DFT-r2SCAN run on silicon carbodiimide nitride in No. 41, Si-site Ca (Ca(Si)) (remark: this charge state isn't settled) finished: r_min(Ca–N), charge state q = -2 = 2.25 angstrom, calcium displacement from the lattice site in the -2 charge state = 0.85 angstrom